First-principles data

## C1 Ta1 Ti2 in P6<sub>3</sub>/mmc, #194, at 15 GPa
r²SCAN results
lattice constant a: 2.930 angstrom
c: 14.27 angstrom
ρ: 9.039 g/cm3
mean nearest-neighbor separation: 2.282 angstrom
minimum first-shell coordination distance d<sub>min</sub> of Ti: 2.071 angstrom
d<sub>max</sub> from Ti to its first coordination shell: 2.071 angstrom